| compound | space group | experimental value | method | result |
|---|---|---|---|---|
| Na₄WO₅ | C2/c, #15 | - | r2SCAN | mass per unit volume 4.20 g/cm^3; energy above the lowest-energy combination of other phases 18 meV/atom; atomisation energy per atom 4.81 eV/atom |
| Rb₃YF₆ | P2₁/c, #14 | - | r2SCAN | mass per unit volume 3.66 g/cm^3; energy above the lowest-energy combination of other phases 9 meV/atom; atomisation energy per atom 4.73 eV/atom |
| LaNiIn2 | Cmcm | - | r2SCAN | mass per unit volume 7.80 g/cm^3; energy above the lowest-energy combination of other phases 16 meV/atom; atomisation energy per atom 3.86 eV/atom; N(EF) 0.60 per eV per atom |
| AuO | C2/m, #12 | - | r2SCAN | mass per unit volume 11.09 g/cm^3; energy above the lowest-energy combination of other phases 39 meV/atom; atomisation energy per atom 3.21 eV/atom |
| alpha-lanthanum | - | density 6.19 g/cm³ (α, hexagonal, 293 K), cohesive energy 4.49 eV per atom (0 K) | PBE | mass per unit volume 6.22 g/cm^3; energy above the lowest-energy combination of other phases 0 meV/atom; atomisation energy per atom 4.23 eV/atom; N(EF) 1.80 per eV per atom |
| Ba₂OTe | P4/nmm, #129 | - | r2SCAN+rVV10 | mass per unit volume 5.48 g/cm^3; energy above the lowest-energy combination of other phases -47 meV/atom; atomisation energy per atom 4.97 eV/atom |
| NaCoS2 | P-3m1 | - | PBE | mass per unit volume 3.69 g/cm^3; energy above the lowest-energy combination of other phases -21 meV/atom; atomisation energy per atom 3.75 eV/atom |
| Cd₃I₂ | P3̄m1, #164 | - | r2SCAN+rVV10 | mass per unit volume 5.26 g/cm^3; energy above the lowest-energy combination of other phases 207 meV/atom; atomisation energy per atom 1.60 eV/atom |
| CsNaWO4 | I-4 | - | r2SCAN | mass per unit volume 4.25 g/cm^3; energy above the lowest-energy combination of other phases 31 meV/atom; atomisation energy per atom 5.33 eV/atom |
| RhPdSb₂ | P2₁/m, #11 | - | BEEF-vdW | mass per unit volume 9.18 g/cm^3; N(EF) 0.50 per eV per atom |
| TaSiSb | P4/nmm, #129 | - | r2SCAN | mass per unit volume 10.06 g/cm^3; energy above the lowest-energy combination of other phases 67 meV/atom; atomisation energy per atom 5.38 eV/atom; N(EF) 0.20 per eV per atom |
| ReAlSi | Fdd2, #43 | - | r2SCAN | mass per unit volume 9.97 g/cm^3; atomisation energy per atom 5.65 eV/atom |